Computed values

NbCoZn2 (F-43m) was studied in r2SCAN, where its interband part of Im ε(ω) at a photon energy of 3 eV equals 19 and its interband part of Im ε(ω) at a photon energy of 5 eV equals 9.5.
Within HSE06, scheelite-type potassium perrhenate is found to have a theoretical min. direct gap of 5.67 eV, a theoretical band gap including spin-orbit coupling of 5.63 eV and a theoretical Eg^dir (with SOC) of 5.63 eV.